We ran DFT (r2SCAN) on the fcc Cu Σ5(210)[001] symmetric tilt grain boundary with substitutional Ge (germanium at an areal density of one atom per 0.14 nm² of interface, tensile loading normal to the interface at 0 K, transverse lattice held constant, 30-site bicrystal with a minimum width of 3.6 Å and interfaces 12 Å apart, strain based on the impurity-free bicrystal's length) and found that its distance between the Cu-Cu neighbours that the load stretches most (at the highest stress) is 3.97 Å, its radius of the largest void, to the nearest nucleus (at the highest stress) is 2.2 Å and its largest lateral slip between neighbouring atoms (at the highest stress) is 0.6 Å.